{"formula": "Cu1 Pd2 Zn3 Zr3", "sg": "P-62m", "xc": "r²SCAN", "unscreened plasma energy of free electrons [eV]": 3.29, "least unscreened plasma energy over polarisations [eV]": 2.22, "lowest plasmon [eV]": 13.81, "plasmonic quality −ε1/ε2 at 633 nm": 0.16, "sunlight absorbed by an opaque piece [%]": 40, "daylight through a 10 nm film [%]": 21}
{"formula": "Bi3MoO7", "sg": "C2", "xc": "r2SCAN+U", "electrons per atom (filled shells, O 2p)": 4.9, "band centre from the valence band top (filled shells, O 2p) [eV]": -3.62}
{"formula": "Ba6 Pt3 Sb1", "sg": "P2_1/m", "xc": "r²SCAN", "resistivity times mean free path along worst axis [×10⁻¹⁶ Ω m²]": 105}
{"formula": "Ag1 Au2 In2", "sg": "P4/mbm", "xc": "r²SCAN", "interband ε2 (3 eV)": 4.6, "interband ε2 (5 eV)": 2.9}
{"formula": "Nb2 O9 Sr4", "sg": "P6_3/m", "xc": "r²SCAN", "field gradient Vzz (Nb) [×10²¹ V/m²]": 8.38, "field gradient's asymmetry (Nb)": 0.00, "quadrupole coupling size (Nb) [MHz]": 64.8, "highest NQR line (Nb) [MHz]": 10.8}
{"formula": "Ca1 Ni1 O12 P4", "sg": "C2/c", "xc": "r2SCAN+U", "shear modulus [GPa]": 33.3, "Young's modulus [GPa]": 83.3, "Poisson ratio": 0.25, "density [g/cm³]": 3.02, "hydrostatic bulk modulus [GPa]": 53.6, "universal anisotropy index": 1.1}
{"formula": "BaSr4Pd2", "sg": "Ima2", "xc": "r²SCAN", "volume [Å³ per atom]": 41.3}
{"formula": "YAm6O12", "sg": "R-3", "xc": "r²SCAN", "electrons per atom (filled shells, Y 4d)": 1.2, "band centre from the Fermi level (filled shells, Y 4d) [eV]": -3.96, "electrons per atom (filled shells, Am 6d)": 1.2, "band centre from the Fermi level (filled shells, Am 6d) [eV]": -4.28, "electrons per atom (filled shells, Am 5f)": 6.0, "band centre from the Fermi level (filled shells, Am 5f) [eV]": -1.24}
{"formula": "Ca1 Cu1 Ru1 Si2", "sg": "I-4m2", "xc": "r²SCAN", "remark": "metallic, and in good metals electrons carry most of the heat", "electronic thermal conductivity by Wiedemann Franz at 300 K [W/(m K)]": 32, "bulk over shear modulus": 1.81, "longitudinal sound speed [km/s]": 6.15, "transverse sound speed [km/s]": 3.47, "mean sound speed [km/s]": 3.86, "Debye temperature [K]": 453, "minimum lattice thermal conductivity [W/(m K)]": 1.1}
{"formula": "CsAuS", "sg": "Cmcm", "xc": "r2SCAN+rVV10 shifted to the HSE06 gap", "onset of direct absorption at 1 per μm [eV]": 3.02, "calculated onset above band gap [eV]": 0.30, "onset of direct absorption at 10 per μm [eV]": 4.02, "direct absorption at 589 nm [per μm]": 0.00, "efficiency of an ideal solar cell 0.5 μm thick by direct absorption [%]": 3.7}
{"formula": "Fe12 Nd2 P7", "sg": "P-6", "xc": "r²SCAN", "states at the Fermi level [per eV per atom]": 0.51}
{"formula": "LaPmPdSe3", "sg": "P21/m", "xc": "r2SCAN+rVV10", "nearest neighbours (Pd–Se) [Å]": 2.56, "nearest neighbours (Pm–Se) [Å]": 2.83, "nearest neighbours (La–Se) [Å]": 2.99}
{"formula": "Au5 In1 Mg6", "sg": "Immm", "xc": "r²SCAN", "electrons per atom (filled shells, Au 5d)": 9.8, "band centre from the Fermi level (filled shells, Au 5d) [eV]": -5.09, "electrons per atom (filled shells, In 5s)": 1.6, "band centre from the Fermi level (filled shells, In 5s) [eV]": -5.92, "electrons per atom (filled shells, In 5p)": 3.3, "band centre from the Fermi level (filled shells, In 5p) [eV]": -3.15}
{"formula": "TiCoRhCu", "sg": "Pmmm", "xc": "r²SCAN", "states at the Fermi level [per eV per atom]": 0.36}
{"formula": "As2 Cl4 F6", "sg": "P4/n", "xc": "r2SCAN+rVV10", "hole mass (in the ab plane) [m_e]": 6.0, "hole mass (along c) [m_e]": 12}
{"formula": "Am1 Eu1 O6 Ti1 Zr1", "sg": "F-43m", "xc": "r2SCAN+U", "sizes of spin moments (with spin-orbit coupling, Eu) [μB]": 6.77, "sizes of spin moments (with spin-orbit coupling, Am) [μB]": 6.24, "sizes of spin moments (with spin-orbit coupling, Ti) [μB]": 0.18, "net spin moment (with spin-orbit coupling) [μB per formula unit]": 13.83}
{"formula": "Ge3 H1", "sg": "R-3m", "xc": "r2SCAN+rVV10", "hole mass (in the ab plane) [m_e]": 0.28}
{"formula": "Ag1 K3 S2", "sg": "R-3c", "xc": "r2SCAN+rVV10", "formation energy [eV per atom]": -1.04}
{"formula": "I4 O12 Ti1", "sg": "P-1", "xc": "r²SCAN", "bulk over shear modulus": 1.79, "longitudinal sound speed [km/s]": 3.17, "transverse sound speed [km/s]": 1.79, "mean sound speed [km/s]": 1.99, "Debye temperature [K]": 239, "minimum lattice thermal conductivity [W/(m K)]": 0.61}
{"formula": "Ce1 Cu2 Zn3", "sg": "P6/mmm", "xc": "r²SCAN", "largest spin moment within a sphere [μB]": 0.90}
{"formula": "Al4 Cu1 Pt1 Y2", "sg": "Amm2", "xc": "r²SCAN", "mean Bader charge (Y) [e]": 1.60, "mean Bader charge (Pt) [e]": -4.06, "mean Bader charge (Cu) [e]": -2.36, "mean Bader charge (Al) [e]": 0.80}
{"formula": "C2H9Cl2N5", "sg": "P2_1/c", "xc": "HSE", "calculated band gap [eV]": 5.13}
{"formula": "In12Ga7Sn", "sg": "R-3", "xc": "r²SCAN", "states at the Fermi level [per eV per atom]": 0.43}
{"formula": "Ag1 At6 Cs2 In1", "sg": "Fm-3m", "xc": "r2SCAN+rVV10", "reflectance (450 nm) [%]": 19, "reflectance (550 nm) [%]": 14, "reflectance (633 nm) [%]": 15, "reflectance (650 nm) [%]": 16}
{"formula": "Al8 Fe4 Ti1", "sg": "I4/mmm", "xc": "r²SCAN", "log moment slope with log volume": 1.84, "hydrostatic bulk modulus [GPa]": 125}
{"formula": "Cs1 I1 O4", "sg": "Pnma", "xc": "r2SCAN shifted to the HSE06 gap", "onset of direct absorption at 1 per μm [eV]": 5.07, "calculated onset above band gap [eV]": 0.42, "onset of direct absorption at 10 per μm [eV]": 5.32, "direct absorption at 589 nm [per μm]": 0.00, "efficiency of an ideal solar cell 0.5 μm thick by direct absorption [%]": 0.0}
{"formula": "Y2PtZn3", "sg": "Pmm2", "xc": "r²SCAN", "interband ε2 (0.5 eV)": 109, "interband ε2 (0.75 eV)": 69, "interband ε2 (1 eV)": 40, "interband ε2 (1.25 eV)": 26, "interband ε2 (1.5 eV)": 19, "interband ε2 (2 eV)": 13}
{"formula": "Hf5 P7 Pd9", "sg": "Amm2", "xc": "r²SCAN", "formation energy [eV per atom]": -0.94}
{"formula": "K2NaTlF6", "sg": "Fm-3m", "xc": "r²SCAN", "gap slope with pressure [meV/GPa]": 53.5, "calculated gap slope with log volume [eV]": -2.33, "calculated least direct gap slope with log volume [eV]": -2.33, "hydrostatic bulk modulus [GPa]": 43.6}
{"formula": "La5 Sr1 Zn4", "sg": "P4/mmm", "xc": "r²SCAN", "elastic constant (C11) [GPa]": 59.6, "elastic constant (C12) [GPa]": 22.9, "elastic constant (C13) [GPa]": 24.3, "elastic constant (C33) [GPa]": 44.7, "elastic constant (C44) [GPa]": 21.9, "elastic constant (C66) [GPa]": 25.3}
{"formula": "Sn1 Sr1 Te2", "sg": "P4/mmm", "xc": "r2SCAN+rVV10", "electrons per atom (filled shells, Sn 5s)": 1.9, "band centre from the valence band top (filled shells, Sn 5s) [eV]": -6.30, "electrons per atom (filled shells, Sn 5p)": 1.9, "electrons per atom (filled shells, Te 5s)": 1.8, "band centre from the valence band top (filled shells, Te 5s) [eV]": -10.95, "electrons per atom (filled shells, Te 5p)": 4.9}
{"formula": "Bi2 Dy4 S9", "sg": "Pnma", "xc": "r²SCAN", "mean electron effective mass [electron masses]": 0.76}